First-principles data

vdW-DF2 predicts that Hf<sub>2</sub>AlN [#160] has a formation enthalpy of -1.01 eV per atom.